formula & case & theory & remark & result \\
\hline
elementary step CH3CH2OH* + * → CH2CH2OH* + H* on Ir(111) & - & r²SCAN+rVV10//rev-vdW-DF2 & the same calculation in rev-vdW-DF2 missed its lab check & energy barrier for the surface reaction from the adsorbed initial state 0.55 eV; E_TS relative to the gas-phase reactant -0.45 eV \\
the reaction MoO2F* → MoO2* + F* on Mo(110) precovered with 10.7 O per nm² & 1.12 nm² cell & r²SCAN+rVV10//rev-vdW-DF2 & the same calculation in rev-vdW-DF2 missed its lab check on clean surfaces' barriers; the layer rearranges into a higher form than its reference, and a lower one may exist; the layer has a lower arrangement that the search missed; the barrier may be too high, as the path starts above the reactants' lowest state; the surface itself rearranges & energy barrier for the surface reaction from the adsorbed initial state 2.25 eV; reverse activation barrier from the separately adsorbed products 1.13 eV \\
the reaction Si(CH3)3(N(C(CH3)(NCH3))(CH3))* → Me-amd* + Si(CH3)3* on Ru(0001) & Me-amd: N,N'-dimethylacetamidinate & optB88-vdW//rev-vdW-DF2 & the same calculation in rev-vdW-DF2 missed its lab check & energy barrier for the surface reaction from the adsorbed initial state 0.88 eV; E_TS relative to the gas-phase reactant -1.17 eV \\
cyclo[CH(SiCl3)CHCHCHCH]* -> (Cp)* + SiCl3* on Co/Si-terminated CoSi(100) & - & r²SCAN+rVV10//rev-vdW-DF2 & the same calculation in rev-vdW-DF2 missed its lab check; the slab's lower magnetic state isn't used & energy barrier for the surface reaction from the adsorbed initial state 1.40 eV; E_TS relative to the gas-phase reactant -0.37 eV \\
the reaction CH2CHCHC* → CHCHCHC* + H* on N/Ti-terminated TiN(100) & - & optB88-vdW//rev-vdW-DF2 & the same calculation in rev-vdW-DF2 missed its lab check & energy barrier for the surface reaction from the adsorbed initial state 1.32 eV \\
H2(a) → 2 H(a) over Rh(111) predosed with O to 9.9 atoms/nm² & surface cell area 1.01 nm² & optB88-vdW//rev-vdW-DF2 & the same calculation in rev-vdW-DF2 missed its lab check on clean surfaces' barriers; the layer rearranges into a higher form than its reference, and a lower one may exist; the search may have missed a lower arrangement of the layer; getting through the layer probably has a higher barrier & energy barrier for the surface reaction from the adsorbed initial state 0.58 eV; reverse activation barrier from the separately adsorbed products 0.43 eV; E_TS relative to the gas-phase reactant 0.48 eV \\
reaction SiH2Cl2* → SiHCl2* + H* on Si-terminated ZrSi2(021) (axes c < a < b) & - & RPBE//rev-vdW-DF2 & the reactant is unbound in this method, so this means little & energy barrier for the surface reaction from the adsorbed initial state 0.16 eV \\
splitting of surface-bound MoCl5 into adsorbed MoCl4 and one chlorine adatom on the silicon-terminated (112) face of tetragonal MoSi2 precovered with 19.4 molybdenum atoms per square nanometer & surface cell area 1.24 nm² & optB88-vdW//rev-vdW-DF2 & the same calculation in rev-vdW-DF2 missed its lab check on clean surfaces' barriers; the surface itself rearranges; the layer rearranges into a lower form than its reference; an adsorbed state may be short-lived; it may split as it lands; the saddle has no imaginary mode on a rigid slab; further bonds break past the saddle & energy barrier for the surface reaction from the adsorbed initial state 0.28 eV \\
elementary step CH2C(O)CHC(O)CHO* + * → CH2C(O)CHC(O)CO* + H* on Cu(111) & - & optB88-vdW//rev-vdW-DF2 & the same calculation in rev-vdW-DF2 missed its lab check & energy barrier for the surface reaction from the adsorbed initial state 0.97 eV \\
the reaction COH* → CO* + H* on Si-terminated C54-TiSi2(111) & - & r²SCAN+rVV10//rev-vdW-DF2 & the same calculation in rev-vdW-DF2 missed its lab check & energy barrier for the surface reaction from the adsorbed initial state 0.65 eV \\
the reaction CH2CHCHC* → CHCHCHC* + H* on Al/Sc-terminated Al3Sc(111) & - & r²SCAN+rVV10//rev-vdW-DF2 & the same calculation in rev-vdW-DF2 missed its lab check & energy barrier for the surface reaction from the adsorbed initial state 0.88 eV \\
elementary step *PH → *H + *P on the Al/Co-terminated (110) surface of CoAl & - & optB88-vdW//rev-vdW-DF2 & the same calculation in rev-vdW-DF2 missed its lab check; the saddle is mainly another motion than the bond's breaking & energy barrier for the surface reaction from the adsorbed initial state 0.40 eV \\
reaction SiCl3N(CH3)2* → N(CH3)2* + SiCl3* on Si-terminated PtSi(011) (axes b < a < c) & - & optB88-vdW//rev-vdW-DF2 & the same calculation in rev-vdW-DF2 missed its lab check & energy barrier for the surface reaction from the adsorbed initial state 0.62 eV; E_TS relative to the gas-phase reactant -0.37 eV \\
loss of one H atom from adsorbed AlHF to the surface, forming AlF* and H*, on Al-terminated Al3Ti(110) & - & optB88-vdW//rev-vdW-DF2 & the same calculation in rev-vdW-DF2 missed its lab check & energy barrier for the surface reaction from the adsorbed initial state 0.47 eV \\
reaction Ni(iPr-dad)* → Ni(CH3CH(CH3)NCHCHNC(CH3)CH3)* + H* on Ni/Si-terminated NiSi(111) & iPr-dad: 1,4-diisopropyl-1,4-diazabutadiene & optB88-vdW//rev-vdW-DF2 & the same calculation in rev-vdW-DF2 missed its lab check; the barrier may be far too high, as the path may not begin at the reactant's lowest pose & energy barrier for the surface reaction from the adsorbed initial state 0.96 eV \\
surface reaction CH3C_ads → CH3_ads + C_ads at the Si-terminated (111) surface of NiSi2 & - & RPBE//rev-vdW-DF2 & a stray imaginary mode, so a lower structure may lie near & energy barrier for the surface reaction from the adsorbed initial state 2.18 eV \\